Computed values

## TiN(001)/m-HfO2(010)/TiN(001) stack with 3.7 extra O atoms per nm², Hf atom (bonded to 1 N at 1.99 Å and 5 O at 2.04 to 2.36 Å; bonded to the added N; 3.0 Å into the monoclinic HfO2(010) from the electrode's outer plane) at interstitial N (1.7 Å into the monoclinic HfO2(010) from the electrode's outer plane) in a stack
r2SCAN ΔSCF results
remark: atoms' shifts narrowly missed their lab check; one small model of the interface; includes a wider rearrangement of the stack; the shift's zero is unsure by a few tenths of an eV; the frozen core made Hf's shifts 21% too large in test molecules
Hf 4f core-level shift relative to the mean binding energy 3 to 5.5 Å from the metal in defect-free monoclinic HfO2(010): -0.86 eV

## monoclinic HfO2(010) between Pt(111) electrodes, Hf atom (bonded to 6 O at 2.00 to 2.23 Å; 3.0 Å into the monoclinic HfO2(010) from the electrode's outer plane) in a stack
LAK ΔSCF on r2SCAN geometries results
remark: atoms' shifts narrowly missed their lab check; one small model of the interface; the shift's zero is unsure by a few tenths of an eV; the frozen core made Hf's shifts 21% too large in test molecules
Hf 4f BE shift (reference: mean peak position in monoclinic HfO2(010), 3–5.5 Å from the metal): -0.33 eV

## m-HfO2(001) on a-SiO2, Hf atom (bonded to 6 O at 1.90 to 2.64 Å; 2.5 Å from the defect's centre; 0.8 Å into the monoclinic HfO2 from the interface) at an O vacancy (charge +1; spin moment 1 μB; 2.6 Å into the monoclinic HfO2 from the interface) in a stack
HSE06 ΔSCF results
remark: atoms' shifts narrowly missed their lab check; one small model of the interface; the mean of any spin-split line; includes a move of the unpaired electrons, which photoemission may not show; the frozen core made Hf's shifts 21% too large in test molecules
ΔBE of Hf 4f (reference: mean line inside monoclinic HfO2, defect absent): -0.10 eV

## HfZrO4 (hafnium zirconate) (Pc, #7), nitrogen dopant on an oxygen site, polar orthorhombic phase, Hf and Zr in alternate (001) planes, charge -1, on the O site with 2 Hf at 2.12 to 2.24 Å and 2 Zr at 2.15 to 2.26 Å, atom: Hf with 6 O at 2.05 to 2.25 Å and 1 N at 2.09 Å, 2.1 Å from the defect
r2SCAN ΔSCF results
remark: such values missed their lab check, which had only other elements; the frozen core may make Hf's shifts 10 to 20% too large
ΔEB(Hf 4f) relative to the perfect crystal: -0.55 eV
initial-state term of ΔEB(Hf 4f) (defective minus perfect crystal): -0.45 eV
final-state contribution to the Hf 4f core-level shift relative to the perfect crystal: -0.10 eV